Simulation summary

With MS1, we obtain for monoclinic Ge1 Si4 Sn1 (space group Cm) (remark: doubtful) a conduction-band effective mass of 0.27 m_0. With AM05, we obtain for monoclinic Ag4 Ba2 Bi4 Ca1 Sr1 (space group C2/m) a DOS near E_F (about ±0.4 eV) of 0.088 states/eV per atom.